Computed values

At the HSE level, F$_{6}$RaW in R$\bar{3}$m (remark: doubtful: it includes the strain energy of another functional's geometry) shows a formation enthalpy of -3.0 eV/atom.
At the optB88-vdW level, Ir$_{2}$NiZr in P4/mmm (remark: doubtful: it includes the strain energy of another functional's geometry) shows a formation enthalpy of -0.7 eV/atom.
According to r²SCAN, NiPtO3 in R-3 (remark: not the ground state) has a formation enthalpy of -0.8 eV/atom.
At the PBEsol+D3(BJ) level, Ga$_{2}$GeO$_{5}$ in Pnnm (remark: doubtful: it includes the strain energy of another functional's geometry) shows a formation enthalpy of -1.9 eV/atom.
According to MACE-MPA-0 (machine-learned potential), CaPb$_{2}$SrTe$_{4}$ in P2/m has a formation enthalpy of -1.1 eV/atom.
At the PET-MAD-S 1.6 (machine-learned potential) level, As$_{2}$Ba$_{6}$Pt in C2/m shows a formation enthalpy of -1.0 eV/atom.
At the GGA-PBEsol level, BaBi5 in Immm (remark: doubtful: it relaxed to a cell whose proportions differ from the given one's by over 8%) shows a formation enthalpy of -0.3 eV/atom.
At the GGA-PBEsol level, Cr$_{4}$MoV$_{4}$ in Cm shows a formation enthalpy of -0.1 eV/atom.
At the r²SCAN level, GeScTe$_{3}$ in P2$_{1}$/m (remark: doubtful: it includes the strain energy of another functional's geometry) shows a formation enthalpy of -0.7 eV/atom.
According to r2SCAN+D3(BJ)-ATM, O$_{3}$SrTc in C2/m has a formation enthalpy of -2.3 eV/atom.
According to optPBE-vdW, Ga$_{2}$In$_{2}$La$_{3}$ in C2/m (remark: doubtful: it includes the strain energy of another functional's geometry) has a formation enthalpy of -0.6 eV/atom.
At the HSE level, PdS$_{2}$V in P$\bar{6}$m2 (remark: doubtful: it includes the strain energy of another functional's geometry) shows a formation enthalpy of -0.9 eV/atom.